Computed values

WC run on Cd3SeTe2 [Imm2] finished: electron effective mass m* = 0.05 m_e
PBEsol run on NaGe3P3 [Pmc21] finished: electron effective mass m* = 0.37 m_e